Relaxed structures from a DFT study of Bi on P's site at the P core of the 90° Shockley partial in InP (F-43m)

They can include metastable forms and reference structures, such as a clean host or a free molecule. Learned potentials proposed many of the starting structures, and made any amorphous part.

The defect in the dipole's cell (BiIn288P287), relaxed in r2SCAN:
576
Lattice="20.4103 -20.5032 0.021 22.9027 20.5032 -0.0398 0 0 16.707" pbc="T T T"
P 11.417 -10.661 0.023
P 21.133 -7.264 0.001
P 28.3 -7.268 0.001
In 8.951 -6.364 0.016
In 23.542 -6.401 -0.002
In 30.695 -6.436 0.024
P 37.723 -3.933 0.019
P 8.851 -3.81 0.014
P 23.658 -3.838 0.005
In 3.967 -2.975 0.007
In 26.052 -2.951 0.009
In 1.108 0.429 0.003
In 8.184 0.403 0.034
P 36.878 2.94 -0.004
P 22.074 2.991 -0.014
In 17.378 3.897 -0.007
In 24.488 3.871 -0.016
P 17.443 6.44 0.004
P 24.599 6.426 -0.008
P 31.882 6.377 0.043
In 12.664 7.212 -0.017
In 19.833 7.282 -0.006
In 27.017 7.277 -0.002
In 34.308 7.261 -0.005
P 12.667 9.749 0.013
P 19.842 9.833 0.003
P 27.052 9.836 -0.006
In 15.048 10.62 0.036
In 22.236 10.696 -0.01
In 29.472 10.692 0.008
P 22.184 13.253 -0.014
P 29.439 13.253 -0.014
In 17.395 14.021 0.002
In 24.587 14.11 -0.021
In 19.661 17.497 -0.021
P 30.793 -3.866 0.056
P 3.531 -0.439 0.068
In 31.867 3.802 0.121
P 15.008 13.17 0.091
In 14.546 0.585 0.193
In 33.195 -3.075 0.305
P 33.937 -0.604 0.911
In 12.056 0.588 1.462
P 36.012 -0.625 1.749
P 12.75 -3.72 1.925
In 12.672 -6.297 2.028
P 30.05 -0.488 2.008
In 25.384 0.454 1.989
In 40.848 0.452 2.042
P 11.427 3.03 2.013
In 6.755 3.895 2.031
In 9.066 7.277 2.027
P 22.841 20.06 2.048
P 17.624 -17.504 2.092
In 20.036 -16.646 2.095
P 19.912 -14.092 2.093
P 27.082 -14.061 2.065
In 15.029 -13.264 2.099
In 22.32 -13.24 2.09
P 15.034 -10.685 2.093
P 22.286 -10.683 2.087
P 29.449 -10.683 2.075
In 31.861 -9.907 2.091
In 10.215 -9.757 2.116
In 17.462 -9.824 2.095
In 24.686 -9.82 2.087
P 31.848 -7.367 2.092
P 17.514 -7.259 2.098
P 24.72 -7.264 2.084
P 10.23 -7.173 2.103
In 19.939 -6.405 2.091
In 27.118 -6.416 2.085
P 27.221 -3.856 2.073
P 5.225 -3.812 2.106
P 20.08 -3.844 2.098
In 36.523 -3.14 2.107
In 22.497 -2.963 2.086
In 29.618 -3.031 2.113
In 7.648 -2.912 2.14
In 15.274 -2.933 2.053
P 15.909 -0.449 2.112
P 22.944 -0.425 2.056
In 4.784 0.433 2.131
In 18.279 0.423 2.103
P 4.391 2.979 2.07
P 18.509 2.98 2.079
P 25.706 3.002 2.062
In 35.544 3.725 2.082
In 28.156 3.846 2.075
In 13.792 3.923 2.05
In 20.899 3.855 2.079
P 35.506 6.322 2.07
P 21.007 6.412 2.083
P 28.239 6.411 2.083
P 13.85 6.455 2.091
In 16.249 7.257 2.094
In 23.404 7.285 2.082
In 30.674 7.253 2.135
P 16.251 9.803 2.119
P 23.437 9.844 2.081
P 30.705 9.832 2.098
In 18.64 10.659 2.096
In 25.845 10.708 2.079
P 18.589 13.211 2.099
P 25.812 13.268 2.071
In 20.974 14.086 2.079
In 28.229 14.133 2.077
P 20.851 16.643 2.067
In 23.235 17.515 2.054
In 34.227 -6.539 2.224
P 7.236 -0.376 2.252
P 33.032 2.893 2.254
P 34.175 -3.999 2.422
In 32.353 0.424 2.657
P 12.322 -0.424 3.853
In 28.824 0.443 4.033
In 37.086 0.429 3.997
In 11.644 -2.886 4.087
P 26.442 -0.434 4.126
P 39.565 -0.436 4.059
P 14.932 2.955 4.118
P 7.876 3.104 4.141
In 39.288 3.842 4.132
In 10.268 3.934 4.11
P 10.258 6.477 4.117
P 24.446 16.652 4.144
In 19.644 17.528 4.137
P 21.228 -17.516 4.182
In 23.629 -16.659 4.183
P 16.275 -14.102 4.18
P 23.507 -14.105 4.178
In 25.902 -13.252 4.171
In 18.697 -13.246 4.179
P 11.419 -10.676 4.195
P 18.676 -10.687 4.177
P 25.854 -10.699 4.173
In 28.251 -9.874 4.167
In 13.832 -9.766 4.172
In 21.09 -9.831 4.175
P 21.137 -7.272 4.173
P 28.249 -7.33 4.172
P 13.857 -7.184 4.151
In 30.664 -6.602 4.189
In 16.307 -6.368 4.181
In 23.54 -6.401 4.169
In 9.031 -6.232 4.194
P 30.652 -4.077 4.155
P 37.71 -3.904 4.208
P 16.417 -3.805 4.187
P 23.675 -3.844 4.162
P 9.067 -3.628 4.199
In 3.945 -2.985 4.185
In 18.877 -2.963 4.174
In 26.079 -2.982 4.156
P 3.538 -0.444 4.175
P 19.359 -0.435 4.232
In 1.135 0.437 4.152
In 14.72 0.386 4.191
In 21.787 0.442 4.173
P 22.085 2.992 4.163
P 29.352 2.962 4.181
P 36.848 2.973 4.152
In 17.316 3.825 4.161
In 24.499 3.866 4.151
P 17.414 6.384 4.18
P 24.614 6.428 4.163
P 31.877 6.359 4.245
In 19.807 7.247 4.172
In 34.308 7.241 4.165
In 12.656 7.28 4.168
In 27.028 7.302 4.162
P 12.645 9.821 4.175
P 19.834 9.802 4.177
P 27.077 9.867 4.164
In 15.052 10.611 4.212
In 22.226 10.679 4.171
In 29.501 10.743 4.176
P 22.178 13.236 4.165
P 29.509 13.322 4.16
In 17.395 14.042 4.191
In 24.578 14.098 4.159
In 31.847 3.781 4.336
P 15.027 13.152 4.267
In 8.361 0.586 4.38
In 32.931 -3.123 4.501
P 32.249 -0.63 5.131
In 10.846 0.582 5.649
P 30.166 -0.623 5.941
P 36.12 -0.501 6.141
In 40.819 0.436 6.149
P 20.082 -3.85 6.247
In 29.577 -3.122 6.198
In 22.497 -2.971 6.239
In 25.351 0.47 6.238
P 11.433 3.03 6.172
P 25.686 3.015 6.249
In 13.827 3.837 6.217
In 20.89 3.841 6.25
In 28.117 3.888 6.229
P 13.845 6.392 6.227
In 9.068 7.271 6.219
P 25.803 13.249 6.245
In 20.974 14.094 6.249
In 28.217 14.11 6.242
P 20.847 16.654 6.222
In 23.232 17.527 6.226
P 22.85 20.076 6.194
P 17.599 -17.515 6.263
In 20.018 -16.659 6.267
P 19.901 -14.102 6.27
P 27.082 -14.067 6.273
In 22.31 -13.25 6.267
In 15.07 -13.221 6.268
P 15.05 -10.655 6.256
P 22.277 -10.692 6.266
P 29.45 -10.684 6.259
In 31.855 -9.883 6.286
In 10.217 -9.761 6.282
In 17.477 -9.815 6.262
In 24.676 -9.83 6.258
P 17.526 -7.257 6.255
P 24.704 -7.275 6.26
P 31.845 -7.341 6.306
P 10.231 -7.176 6.279
In 19.948 -6.405 6.258
In 27.105 -6.447 6.26
In 12.671 -6.299 6.264
P 27.183 -3.892 6.253
P 5.204 -3.841 6.264
P 12.739 -3.717 6.27
In 36.51 -3.05 6.276
In 7.615 -2.919 6.264
In 15.244 -2.917 6.302
P 6.991 -0.433 6.313
P 22.948 -0.436 6.256
In 4.624 0.426 6.298
In 18.122 0.429 6.308
P 4.381 2.984 6.258
P 18.487 2.974 6.255
In 35.636 3.847 6.28
In 6.756 3.886 6.256
P 21.002 6.401 6.259
P 28.227 6.442 6.256
P 35.555 6.407 6.255
In 16.233 7.239 6.268
In 23.403 7.271 6.252
In 30.662 7.278 6.307
P 16.247 9.789 6.295
P 23.434 9.831 6.258
P 30.7 9.85 6.271
In 18.638 10.644 6.264
In 25.843 10.691 6.254
P 18.597 13.195 6.266
In 34.237 -6.531 6.371
P 15.663 -0.383 6.417
P 33.216 2.944 6.434
P 34.194 -3.986 6.498
In 33.841 0.466 6.828
P 10.573 -0.438 8.027
P 26.636 -0.427 8.249
In 37.358 0.406 8.174
In 29.108 0.497 8.15
In 25.893 -13.205 8.346
P 25.872 -10.654 8.348
In 28.278 -9.829 8.347
P 28.299 -7.271 8.349
P 13.894 -7.229 8.328
In 16.334 -6.397 8.35
P 30.789 -3.861 8.298
P 37.72 -3.935 8.335
P 16.482 -3.845 8.345
P 23.646 -3.84 8.329
In 26.036 -2.953 8.304
In 11.269 -2.905 8.26
P 19.366 -0.454 8.344
P 39.746 -0.452 8.281
In 21.768 0.441 8.328
P 36.875 2.938 8.348
P 7.931 2.977 8.321
P 22.074 2.99 8.342
P 29.383 3.026 8.293
P 15.005 3.097 8.334
In 10.293 3.882 8.272
In 17.378 3.896 8.348
In 24.488 3.871 8.339
In 39.29 3.854 8.325
P 10.255 6.429 8.297
P 24.599 6.426 8.348
In 12.665 7.21 8.313
In 19.833 7.282 8.349
In 34.308 7.259 8.348
P 12.668 9.747 8.309
P 27.052 9.837 8.349
In 22.236 10.696 8.345
P 22.184 13.253 8.34
P 29.44 13.253 8.34
In 17.393 14.02 8.348
In 24.587 14.109 8.334
P 24.458 16.665 8.316
In 19.658 17.497 8.317
P 21.216 -17.52 8.358
In 23.614 -16.658 8.361
P 16.277 -14.09 8.361
P 23.509 -14.099 8.356
In 18.698 -13.238 8.36
P 11.417 -10.662 8.376
P 18.671 -10.678 8.356
In 13.843 -9.798 8.352
In 21.085 -9.825 8.353
P 21.131 -7.265 8.353
In 8.951 -6.363 8.37
In 23.539 -6.403 8.35
In 30.692 -6.433 8.383
P 8.851 -3.81 8.368
In 3.966 -2.976 8.36
In 18.924 -2.987 8.35
P 3.531 -0.439 8.419
In 1.107 0.429 8.357
In 8.184 0.403 8.386
P 17.444 6.44 8.357
P 31.883 6.374 8.393
In 27.017 7.278 8.354
P 19.842 9.833 8.358
In 15.048 10.621 8.383
In 29.472 10.692 8.362
P 15.006 13.171 8.444
In 14.547 0.585 8.548
In 31.867 3.796 8.465
In 33.188 -3.086 8.659
P 33.935 -0.614 9.264
In 12.056 0.589 9.814
P 36.01 -0.631 10.102
In 29.5 -2.902 10.227
P 12.752 -3.719 10.28
P 30.029 -0.407 10.321
In 25.391 0.45 10.338
P 17.62 -17.505 10.443
In 20.032 -16.648 10.448
P 19.909 -14.094 10.445
P 27.078 -14.07 10.418
In 22.316 -13.242 10.442
P 15.036 -10.685 10.447
P 22.28 -10.685 10.438
P 29.448 -10.698 10.428
In 31.88 -9.974 10.408
In 17.463 -9.824 10.448
In 24.679 -9.822 10.437
P 31.876 -7.442 10.401
P 24.721 -7.264 10.437
In 19.943 -6.405 10.445
In 27.125 -6.418 10.429
In 12.673 -6.296 10.383
P 20.094 -3.845 10.45
P 27.16 -3.849 10.383
In 36.55 -3.147 10.432
In 22.517 -2.967 10.434
In 15.278 -2.931 10.411
P 22.951 -0.427 10.409
In 40.846 0.45 10.394
P 4.387 2.973 10.423
P 11.426 3.031 10.365
P 18.509 2.98 10.435
P 25.711 2.998 10.413
In 35.543 3.726 10.435
In 28.162 3.839 10.425
In 6.753 3.887 10.383
In 13.79 3.928 10.399
In 20.9 3.854 10.435
P 35.507 6.323 10.423
P 21.006 6.411 10.439
P 28.242 6.405 10.435
P 13.844 6.461 10.432
In 9.063 7.263 10.378
In 16.246 7.257 10.445
In 23.404 7.284 10.438
P 23.436 9.843 10.437
In 18.635 10.661 10.448
In 25.845 10.705 10.436
P 18.585 13.214 10.449
P 25.811 13.265 10.426
In 20.971 14.087 10.43
In 28.227 14.132 10.431
P 20.842 16.643 10.412
In 23.228 17.513 10.403
P 22.839 20.058 10.399
In 15.03 -13.263 10.452
In 10.215 -9.757 10.47
P 17.517 -7.258 10.452
P 10.231 -7.172 10.456
P 5.223 -3.813 10.46
In 7.646 -2.914 10.494
P 15.909 -0.446 10.469
In 4.782 0.428 10.484
In 18.281 0.424 10.459
In 30.676 7.25 10.487
P 16.246 9.804 10.469
P 30.706 9.829 10.45
In 34.229 -6.541 10.585
P 7.235 -0.377 10.605
P 33.032 2.897 10.604
P 34.214 -3.999 10.76
In 32.354 0.428 11.007
P 12.321 -0.422 12.206
Bi 30.582 -4.167 12.45
In 11.644 -2.885 12.44
P 39.565 -0.437 12.412
In 28.83 0.444 12.4
In 37.086 0.427 12.353
P 21.219 -17.524 12.535
In 23.62 -16.672 12.537
P 16.275 -14.103 12.534
P 23.49 -14.121 12.532
In 25.885 -13.282 12.524
In 18.697 -13.247 12.532
P 11.421 -10.673 12.549
P 18.677 -10.687 12.53
P 25.815 -10.736 12.526
In 28.209 -9.94 12.52
In 13.834 -9.764 12.525
In 21.09 -9.831 12.529
P 28.196 -7.404 12.525
P 21.141 -7.272 12.527
P 13.86 -7.181 12.504
In 30.665 -6.941 12.544
In 16.311 -6.366 12.535
In 23.545 -6.401 12.524
In 9.03 -6.233 12.547
P 16.429 -3.803 12.542
P 23.689 -3.844 12.517
In 3.94 -2.988 12.538
In 18.894 -2.965 12.529
In 26.097 -2.976 12.514
P 3.536 -0.447 12.528
P 26.449 -0.43 12.481
In 1.131 0.431 12.505
In 14.718 0.393 12.545
In 21.796 0.437 12.528
P 14.927 2.964 12.472
P 22.09 2.989 12.517
P 29.358 2.964 12.536
P 36.847 2.972 12.505
P 7.874 3.1 12.494
In 17.313 3.827 12.515
In 39.287 3.84 12.485
In 10.266 3.929 12.463
In 24.506 3.86 12.506
P 17.409 6.387 12.533
P 24.617 6.423 12.517
P 10.256 6.471 12.471
In 19.802 7.249 12.525
In 34.311 7.244 12.518
In 12.657 7.268 12.522
In 27.033 7.292 12.519
P 12.643 9.807 12.528
P 19.828 9.805 12.531
P 27.079 9.859 12.519
In 22.221 10.679 12.525
In 29.501 10.741 12.529
P 22.173 13.237 12.518
P 29.509 13.32 12.513
In 17.396 14.047 12.544
In 24.575 14.097 12.512
P 24.439 16.651 12.496
In 19.645 17.526 12.49
P 37.711 -3.9 12.559
P 9.066 -3.628 12.552
P 19.366 -0.435 12.586
P 31.88 6.362 12.598
In 15.048 10.604 12.566
P 15.031 13.146 12.621
In 8.359 0.583 12.734
In 31.852 3.784 12.691
In 33.064 -3.055 12.875
P 32.266 -0.59 13.5
In 10.845 0.582 14.004
P 30.186 -0.578 14.325
P 36.12 -0.501 14.498
In 40.82 0.435 14.502
P 11.431 3.03 14.528
P 22.849 20.073 14.549
P 17.597 -17.516 14.617
In 20.017 -16.661 14.622
P 19.899 -14.103 14.624
P 27.077 -14.076 14.628
In 22.308 -13.252 14.622
In 15.076 -13.215 14.622
P 15.054 -10.651 14.61
P 22.273 -10.692 14.622
P 29.448 -10.698 14.612
In 10.217 -9.761 14.635
In 17.481 -9.813 14.616
In 24.671 -9.829 14.615
P 17.53 -7.255 14.608
P 24.71 -7.273 14.615
P 10.231 -7.176 14.632
In 19.953 -6.404 14.613
In 27.116 -6.439 14.621
In 12.671 -6.298 14.617
P 27.149 -3.878 14.645
P 5.202 -3.842 14.617
P 20.101 -3.849 14.605
P 12.74 -3.716 14.622
In 22.523 -2.976 14.605
In 7.613 -2.92 14.617
P 22.958 -0.438 14.614
In 25.362 0.465 14.601
P 4.378 2.979 14.611
P 18.486 2.975 14.607
P 25.692 3.01 14.606
In 13.823 3.843 14.575
In 20.891 3.84 14.6
In 6.754 3.878 14.611
In 28.128 3.871 14.597
In 35.645 3.859 14.635
P 13.839 6.399 14.593
P 21.001 6.401 14.61
P 28.232 6.429 14.615
P 35.56 6.417 14.609
In 16.23 7.239 14.624
In 9.064 7.258 14.575
In 23.402 7.27 14.603
P 23.433 9.83 14.609
P 30.701 9.849 14.625
In 18.634 10.646 14.619
In 25.843 10.689 14.606
P 18.594 13.199 14.622
P 25.801 13.248 14.598
In 20.972 14.095 14.604
In 28.216 14.109 14.595
P 20.84 16.654 14.582
In 23.227 17.525 14.582
In 31.872 -9.949 14.674
P 31.871 -7.414 14.701
In 34.241 -6.532 14.719
In 29.52 -3.036 14.739
In 36.548 -3.046 14.653
In 15.246 -2.915 14.652
P 6.99 -0.434 14.668
In 4.622 0.422 14.651
In 18.122 0.43 14.658
In 30.663 7.277 14.661
P 16.242 9.789 14.652
P 15.662 -0.381 14.768
P 33.224 2.97 14.795
P 34.241 -3.987 14.882
In 33.851 0.498 15.195
P 10.573 -0.439 16.381
In 37.364 0.408 16.526
In 11.269 -2.905 16.612
P 39.75 -0.452 16.637
P 26.645 -0.427 16.616
In 29.128 0.473 16.56
In 10.293 3.882 16.629
P 21.216 -17.52 16.711
In 23.614 -16.658 16.715
P 16.279 -14.089 16.716
P 23.509 -14.099 16.71
In 18.7 -13.237 16.715
In 25.893 -13.204 16.699
P 18.672 -10.677 16.712
P 25.872 -10.654 16.701
In 13.844 -9.797 16.706
In 21.086 -9.824 16.71
In 28.278 -9.826 16.696
P 13.894 -7.229 16.681
In 16.334 -6.397 16.702
P 16.482 -3.845 16.695
In 18.925 -2.986 16.699
P 19.366 -0.454 16.695
In 21.768 0.442 16.679
P 7.931 2.977 16.677
P 29.388 3.009 16.672
P 15.004 3.097 16.688
In 39.292 3.856 16.681
P 10.255 6.429 16.656
P 24.458 16.665 16.67
